Simulation summary

Q: What does r²SCAN+rVV10 give for tetragonal PmCd2Sn [P4/mmm] (remark: 4f moments left out)?
A: The net magnetization is 0.00 μB/atom.

Task: estimate the r2SCAN result for tetragonal Zr5MnSb2 [I4/mcm].
Answer: net magnetization 0.00 μB/atom

Q: What does r²SCAN+rVV10 give for L12 La3In [Pm-3m] (remark: the magnetic order is undecided)?
A: The net magnetization is 0.17 μB/atom.

Task: estimate the HSE06+D3 result for Pb3Bi2Se6 [R-3m].
Answer: net magnetization 0.00 μB/atom

Task: estimate the r2SCAN result for tetragonal Ti8FeCu3 [P4/mmm].
Answer: net magnetization 0.00 μB/atom

Task: estimate the r2SCAN result for orthorhombic MgPd4Au [Cmmm].
Answer: net magnetization 0.00 μB/atom

Q: What does r2SCAN give for MnNi5P [P4/mmm]?
A: The net magnetization is 0.64 μB/atom.

Task: estimate the r²SCAN+rVV10 result for orthorhombic HgBe2Se3 [Fdd2].
Answer: net magnetization 0.00 μB/atom